ωB97M-V//ωB97X-D3(BJ) run on gaseous Co(CF3)(CO)3⁺, cation of: tricarbonyl(trifluoromethyl)cobalt finished: ground-state 2S + 1 value = 2
PBE0-D4//rev-vdW-DF2 run on Cr(C4H6)(CO)4(s) (C4H6 = C=CC=C, SMILES), P-1 phase, molecular solid, 2 formula units in each primitive cell (remark: the same calculation in rev-vdW-DF2 missed its lab check on differences between like compounds) finished: E_sub (no ZPE or thermal corrections) = 81.1 kJ mol⁻¹, latent heat of sublimation at 298 K = 75.5 kJ mol⁻¹, D4 London dispersion contribution to the sublimation energy (no vibrations) = 80.1 kJ mol⁻¹
DFT-PBEsol run on polar orthorhombic (Pca21) ZrO2 with Zn on 3.12% of the cation sites and Mo on 3.12% of the cation sites, stress-free, one quasi-random Zr30ZnMoO64 cell, uniform polarization reversal through the tetragonal structure (remark: not checked against measurements) finished: polarisation switching barrier = 26.2 meV per formula unit, energy difference between the reversed and initial states at fixed dopant positions = -1.1 meV per formula unit, half the switched polarization along c = 53.2 μC/cm2
ωB97M-V//r2SCAN+rVV10 run on HfF4(100), reaction Hf(CH3CN)* + CH3CN(g) → Hf(CH3CN)2* at a top Hf atom (originally bonded to 6 F), 1.52 nm² cell (remark: not checked against measurements; a state may be metastable) finished: ΔE of ligand uptake = -1.06 eV
DD-r2SCAN run on 4H-SiC (space group P63mc), Mg on Si's site next to interstitial O, in its lowest form at each charge (remark: not checked against measurements) finished: E(-/2-) - E_VBM = 2.58 eV, pressure coefficient of the (-1/-2) charge transition level with respect to the valence band edge = 5 meV/GPa, d(EC − ET)/dp, -1/-2 level = -2 meV/GPa
DFT (r2SCAN) run on polar orthorhombic (Pca21) ZrO2 with Ga on 6.25% of the cation sites and compensating vacancies on 1.56% of the O sites, clamped to the polar phase's (111) plane at -1% biaxial strain, in its own lowest orientation, one quasi-random Zr30Ga2O63 cell (remark: not checked against measurements; the best-oriented polar phase is strongly distorted) finished: shortest edge length of the pseudo-cubic unit cell = 5.057 Å, bpc (apc ≤ bpc ≤ cpc) = 5.084 Å, longest pseudocubic lattice constant = 5.273 Å
DD-r2SCAN run on GaP (gallium phosphide), Ga_{P} defect, net magnetization 1 μB (q = -1), 0 μB (q = -2) (remark: such values missed their lab check) finished: vertical transition energy for radiative electron capture, initial charge state -1 = 0.83 eV, vertical absorption energy for exciting an electron from the defect at charge -2 to the conduction band = 1.37 eV, vertical emission energy for radiative capture of a hole by the defect in charge state -2 = 0.99 eV, vertical hole photoionization energy of the defect in charge state -1 = 1.53 eV
DFT-PBEsol run on α-cristobalite SiO2(101) slab bearing 4.9 single silanols (≡Si-OH) per square nanometer of surface, band of the bend of HfH bonded to four O (one mode per cell) at the reacting site after the step O-Hf(OMe)3* → O-HfH(OMe)2* + H2C=O (earlier: Hf(OMe)4 monomer binds at O-H and loses OMe as MeOH), 1.6 nm² per periodic cell (remark: not checked against measurements; another conformer than in r2SCAN+rVV10; the product may have lower forms) finished: integrated IR absorption intensity per cell, polarised along the surface normal = 0.0 km/mol
r2SCAN on HSE06 geometries run on rutile titanium dioxide, Hg_{Ti} defect, charge -1, spin 1/2, about Ci symmetry, nucleus: O with 3 Ti at 1.95 to 1.96 Å, 4.55 Å from the atom with the most spin, mean of 2 alike (remark: this charge is never the stable one; in a test radical the isotropic part was over 25% off the all-electron value) finished: ¹⁷O isotropic hyperfine coupling constant = -2.78 MHz, ¹⁷O dipolar hyperfine coupling T (A∥ = a_iso + 2T) = -0.91 MHz
rev-vdW-DF2 run on bare Ir(111), ordered monolayer of the phosphonic acid C12H24F3O3P (R-PO(OH)2 → RPO3H* + ½ H2, R = 12,12,12-trifluorododecyl), 3.14 molecules per nm², 1 per cell (remark: this kind of calculation missed its lab check; such changes were mostly too negative) finished: work function difference (coated minus uncoated) = -1.27 eV
hybrid DFT (HSE06) run on O vacancy with added F near the interface of SiO2 on the polar faces of 4H-SiC (model 3), depth 0.8 Å in a-SiO2 from interface 1, on Si-face 4H-SiC (0001) (remark: one site in one model; its depth differs with its charge; not checked against measurements) finished: detachment energy of fluorine as a free atom, with the charge state staying at +1 = 6.79 eV, energy gained on binding a free F atom with the Fermi level at the top of the 4H-SiC valence band = 5.70 eV
PBEsol ΔSCF on r2SCAN geometries run on wurtzite AlN (space group P63mc), B on Al's site next to Si on Al's site, charge -1, atom: B with 3 N at 1.66 to 1.68 Å and 2 Al at 2.19 to 2.21 Å, part of the defect (remark: such values missed their lab check, which had only other elements) finished: B 1s core-level shift with respect to B_Al in the 0 charge state = -2.97 eV
hybrid DFT (HSE06) run on monoclinic zirconium dioxide (space group P21/c, #14), Nb_{Zr}-F_{i} associate, charge +1, spin 1/2, about C1 symmetry, nucleus: O with 3 Zr at 2.07 to 2.17 Å and 1 O at 2.25 Å, 2.25 Å from the atom with the most spin (remark: a lower, rearranged state exists) finished: ¹⁷O HFC principal value Aii (lowest in magnitude) = -16.8 MHz, ¹⁷O HFC principal value Aii (second largest in magnitude) = -17.7 MHz, ¹⁷O A-tensor eigenvalue of largest magnitude = -106 MHz, core spin-polarisation contribution to A_iso(¹⁷O) = 25.3 MHz
r2SCAN ΔSCF on r2SCAN+rVV10 geometries run on bare Si0.5Ge0.5(100), with buckled dimers (p(2×2)), C atom (bonded to 2 C and O) of intact adsorbed acetylacetone (enol), coverage 0.82 per nm² (remark: not checked against measurements; one random arrangement of the alloy; less sure, as electrons probably drifted into a level that the hole pulls down) finished: C 1s binding energy shift vs. gas-phase acetylacetone (reference C bonded to O and 2 C, bond lengths to non-H atoms 1.31, 1.38 and 1.49 Å) = -2.00 eV, final-state (screening) part of the C 1s shift (relative to C bonded to O and 2 C in gaseous Hacac, 1.31, 1.38 and 1.49 Å from its heavy neighbours) = -2.00 eV
transition-state theory with Eckart tunneling on CCSD(T)//ωB97X-D3(BJ) run on the gas-phase abstraction SnCl2 + SiCl3 → SnCl + SiCl4 (remark: this method's rates of abstraction were about tenfold off measurements; overstated, as the saddle lies below the reactants; its basis overbinds saddles with such heavy atoms, so the barrier is probably too low) finished: log10 k_HPL at 100 °C (k in cm³/molecule/s) = -12.1, log10 k_HPL at 200 °C (k in cm³/molecule/s) = -12.7, log10 k_HPL at 300 °C (k in cm³/molecule/s) = -13.2, log10 k_HPL at 400 °C (k in cm³/molecule/s) = -13.4
rev-vdW-DF2 run on H2O on CH2CHCH2-precovered Rh(111) (3.0 CH2CHCH2/nm²), slab cell with a surface area of 1.01 nm² (remark: this method missed its lab check on clean surfaces) finished: adsorption energy E_ads (negative = bound) = -0.34 eV
DD-r2SCAN run on beta-gallium(III) oxide, P_{O} defect, O site with 3 Ga ligands, mean bond length 1.91 Å, net spin moment 1 μB when the charge is +2 and 0 μB when it is +1, metastable geometry at charge +1 (remark: one charge is never the lowest (negative U); such values missed their lab check) finished: PL band width W(0 K) for electron capture by the +2 state = 0.52 eV
binary-encounter-Bethe (BEB) theory on G0W0 levels//ωB97X-D3(BJ) run on gaseous Pt(CO)3, name: tricarbonylplatinum (remark: not checked against measurements) finished: Maxwellian-averaged ionization rate coefficient at an electron temperature of 2 eV = 4.8e-16 m³/s, Maxwellian-averaged ionization rate coefficient at an electron temperature of 3 eV = 3.4e-15 m³/s, Maxwellian-averaged ionization rate coefficient at an electron temperature of 5 eV = 2e-14 m³/s, Maxwellian-averaged ionization rate coefficient at an electron temperature of 10 eV = 1e-13 m³/s
DFT (r2SCAN) run on HfSiO4 (hafnium silicate) (space group I41/amd, #141), Fe_{i} defect (remark: this charge state isn't settled) finished: iron Bader net charge at a total defect charge of +4 = 1.86 e, iron Bader net charge at a total defect charge of +3 = 1.78 e
HSE06 ΔSCF on r2SCAN geometries run on amorphous In-Ga oxide (In:Ga = 1:5), Ga atom (with a share of the trapped electrons; neighbours O at 1.94, 1.95, 1.99 and 2.14 Å; nearest metal Ga at 2.44 Å; 1.71 Å from the defect) at an O vacancy with one H 3.0 Å away (charge -1; as H on metal; the missing O was bonded to 3 Ga; the metals nearest to the vacant site are Ga at 1.4 Å, Ga at 1.7 Å, Ga at 2.2 Å, Ga at 3.5 Å and Ga at 3.5 Å) (remark: not checked against measurements; a learned potential made the glass; metals trap two of the electrons, and in HSE06 such forms are almost never as stable as charge +1; includes a lasting rearrangement of the glass; without the cell's charged background, about 0.2 eV higher per unit of positive charge) finished: XPS chemical shift ΔEb of the Ga 2p level relative to its mean in the defect-free film = -0.59 eV
r2SCAN+rVV10 run on aminated m-HfO2(001) (3.8 bridging NH2, 3.8 bridging OH per nm²) with adsorbed N2, non-dissociative adsorption, θ = 0.95 nm⁻² (remark: the surface is metastable, as it has a lower form) finished: substrate deformation energy E_def,sub = 0.03 eV, E(adsorbate in adsorbed geometry) − E(relaxed free adsorbate) = 0.00 eV, interaction term of the adsorption energy, with adsorbate and surface in their deformed geometries = -0.28 eV, non-local van der Waals contribution to the adsorption energy = -0.14 eV, zero-point energy change upon adsorption (ΔZPE) = 0.04 eV, highest adsorbate harmonic frequency = 2416 cm^-1
PBE0-D3(BJ)//ωB97X-D3(BJ) run on gas-phase dissociation Te(NH2)(NHtBu) → Te(NHtBu) + NH2 (remark: not checked against measurements) finished: bond cleavage energy at 0 K = 2.18 eV
hybrid DFT (HSE06) run on alpha-quartz germania (space group P3121, #152), S_{O} defect, total magnetization (μB): 0 for q = +2, 1 for q = +1, metastable minimum for q = +2 (remark: the same atoms are lower as another defect) finished: ΔQ (+2/+1) = 9.86 amu^½ Å, maximum atomic displacement between charge states +2 and +1 = 1.16 Å
HSE06-D3(BJ)//r2SCAN+rVV10 run on bare bixbyite In2O3(111), ligand transfer O* + SOBr2 → O-SOBr* + Br*, which hands Br to a top In atom (originally bonded to 5 O), 1.78 nm² cell (remark: not checked against measurements) finished: initial-state adsorption energy E_ads (negative values indicate binding) = -1.15 eV, reaction energy from the separated reactants to the product = -1.94 eV